Calculations on the interface between Nb<sub>3</sub>Au and CdS(0001) with r²SCAN with HSE06 band edges (remark: this method failed its lab check) yield a barrier height Φ<sub>Bn</sub> of 0.08 eV and a barrier height Φ<sub>Bp</sub> of 2.08 eV.
With r²SCAN with hybrid band edges, we obtain for Si with an amorphous B<sub>0.8</sub>Ti<sub>0.2</sub>O<sub>1.37</sub>N<sub>0.15</sub> overlayer (remark: a learned potential made the glass; this method failed its lab check) a ΔE<sub>c</sub> (B<sub>0.8</sub>Ti<sub>0.2</sub>O<sub>1.37</sub>N<sub>0.15</sub> relative to Si) of 1.487 eV and a ΔE<sub>v</sub> (hole barrier) of 4.179 eV.
Calculations on I-42d AgGaTe<sub>2</sub>(103) with a Fm-3m BaO(100) overlayer with r²SCAN+rVV10 yield a work of interfacial separation of 0.47 J/m², a d<sub>min</sub> (film–substrate) of 2.11 Å and an interface dipole barrier of -1.75 eV.
With r²SCAN+rVV10, we obtain for Fd-3m Mg<sub>2</sub>GeO<sub>4</sub>(110) with a Fm-3m Co(110) overlayer (remark: this method failed a lab check: work of separation) a work of interfacial separation of 2.40 J/m².
Calculations on R-3c AlF3(01-12) on Fm-3m NbN(100) with r²SCAN+rVV10 (remark: this method missed its lab check) yield a bulk-crystal DC dielectric constant of the film material in the thickness direction of 4.84 and an optical dielectric constant of the film's bulk crystal along the film normal of 1.98.
With r²SCAN+rVV10, we obtain for Sb(0001) on Sr-ended SrMoO3(001) (cubic perovskite structure) a work of separation (WoS) of 0.82 J/m² and an angle of contact of 0 deg.
With r²SCAN+rVV10 with HSE06 band edges, we obtain for Fm-3m Mg<sub>2</sub>Si(110) deposited on R3c BiFeO<sub>3</sub>(11-20) a valence band offset ΔE<sub>v</sub> (positive if lower in BiFeO<sub>3</sub>) of 2.11 eV and a conduction band offset ΔE<sub>c</sub> (positive if lower in BiFeO<sub>3</sub>) of -0.73 eV.
With r²SCAN+rVV10, we obtain for Al<sub>2</sub>O<sub>3</sub>(0001) (corundum type) covered by Ta(110) (remark: this method failed a lab check: a work of adhesion's change between two substrates) a work of separation (WoS) of 1.73 J/m², a work of adhesion (capped at twice the metal surface energy) of 1.73 J/m² and an angle of contact of 113 deg.
Calculations on F-43m NbFeSb(110) with an Amm2 BaTiO<sub>3</sub>(100) overlayer with r²SCAN+rVV10 yield a work of interfacial separation of 1.70 J/m², a d<sub>min</sub> (film–substrate) of 1.97 Å and an interface dipole barrier of 0.10 eV.
Calculations on AlAs<sub>0.9375</sub>P<sub>0.0625</sub>/Ge grown on GaAs(110) with HSE06 + spin-orbit coupling (remark: this method failed a lab check: barrier for electrons) yield a conduction band offset ΔE<sub>c</sub> (positive if lower in AlAs<sub>0.9375</sub>P<sub>0.0625</sub>) of 0.019 eV.
With r²SCAN+rVV10, we obtain for spinel-structured ZnGa<sub>2</sub>O<sub>4</sub>(001) covered by Au(111) (remark: this method failed a lab check: a work of adhesion's change between two substrates) a work of separation (WoS) of 0.95 J/m², a work of adhesion (capped at twice the metal surface energy) of 0.95 J/m² and an angle of contact of 103 deg.
Calculations on F-43m CdS(100) deposited on Fm-3m LaN(100) with r²SCAN+rVV10 with HSE06 band edges yield a valence band offset ΔE<sub>v</sub> (positive if lower in LaN) of -1.26 eV and a conduction band offset ΔE<sub>c</sub> (positive if lower in LaN) of 0.20 eV.